DFT results

[r²SCAN] Pd5Cu2Ag (space group I4/mmm, tetragonal): interband contribution to ε_2 at 3 eV = 8.9, interband contribution to ε_2 at 5 eV = 5.6
[r²SCAN] Ba3MgRh2O9 (space group P63/mmc): average Ba Bader charge = 1.61 e, average Mg Bader charge = 1.77 e, average Rh Bader charge = 1.74 e, average O Bader charge = -1.12 e